Simulation summary

When the ZrGaAl₂(112) surface (space group P4/mmm, no. 123) is calculated with DFT (r2SCAN), the work function Φ is 4.25 eV.